LaThP2 (R-3m) by PBEsol, at 300 K with vibrations -> volume at 300 K with vibrations by PBEsol 25.64 Å³ per atom
erbium beryllium silicide (ErBeSi) (P6$_{3}$/mmc) by PBEsol, at 300 K with vibrations -> volume at 300 K with vibrations by PBEsol 16.68 Å³ per atom